Calculated properties

r2SCAN+rVV10 gives a capacitor at V = 0 (film: wurtzite Zn₀.₆₇Mg₀.₃₃O (0001), both electrodes: CoAl (001) with Al termination) (8 cation planes thick, ordered alloy with zigzag chains of the rarer cation, CsCl-type CoAl strained to fit the film, single domain, at the interface that the polarization points toward) (remark: not checked against measurements; an interface reacted; the film reconstructed here) an areal density of contacts from the film's Mg to the electrode's Al of 6.1 per nm², a shortest length of contacts from the film's Mg to the electrode's Al of 2.98 Å and a mean length of contacts from the film's Mg to the electrode's Al of 3.05 Å.